## Ir6O19Sr4 in I23, #197
DFT-PBEsol results
ρ_calc: 7.59 g/cc
decomposition energy (negative if stable): -31 meV atom⁻¹
N(EF): 0.53 per eV per atom

## Ag3C2O6 in P-1, #2
DFT-HSE06 results
remark: the magnetic order is undecided
maximum local magnetic moment: 0.40 μB
magnetisation μ0M: 0.00 T
ferromagnetic stabilization energy relative to the lowest competing magnetic order: 0.0 meV per magnetic atom

## Hf24InSi15 in Imm2, #44
DFT-r2SCAN results
formation energy per atom: -0.8 eV atom⁻¹

## AgHgMg in I4mm, #107
DFT-r2SCAN results
rigidity modulus: 22 GPa
E-modulus: 61 GPa

## murdochite-type Ni6MnO8 in Fm-3m
r2SCAN+U results
remark: without LO-TO splitting
highest phonon wavenumber at q = 0 (without LO–TO splitting): 598 cm⁻¹

## OPbZr3 in Cmcm, #63, Si_{i} defect
DFT-r2SCAN results
remark: with one O atom pushed out of its site
ΔV on adding one Si atom: 30.7 Å^3

## BNNiSc in P4/nmm, #129
DFT-r2SCAN results
rigidity modulus: 115 GPa
E-modulus: 293 GPa

## CuHfTi in P4/nmm, #129
a learned potential, on slabs that it relaxed and DFT didn't results
area-weighted surface energy of the Wulff shape (MLIP-relaxed slabs, no DFT relaxation): 2.20 J/m^2
percentage area of the dominant form in the equilibrium habit, from slabs optimised with a machine-learned interatomic potential and not DFT: 32 %
flatness of the equilibrium crystal shape from slabs relaxed with a machine-learning potential rather than DFT: 1.1
Wulff shape elongation (MLIP-relaxed slabs, no DFT relaxation): 1
sphericity of the equilibrium crystal shape from slabs relaxed with a machine-learning potential rather than DFT: 0.97

## LiPbI3 in P21/m
DFT-HSE06 results
theoretical lowest direct bandgap: 3.42 eV

## Hf2LiNa3S6 in C2/m, #12, Sb_{Hf} defect
the study of a defect (r2SCAN, against HSE06's band edges, with one trapped carrier's self-interaction removed) results
defect formation energy at mid-gap under the most favorable growth conditions: 0.26 eV

## CN3Zr4 (01-18) in R-3m, #166
DFT-r2SCAN results
E_surf: 1.6 J/m^2

## As27Ga26Pd in F-43m, #216
DFT-r2SCAN results
cell volume per atom: 23 Å3/atom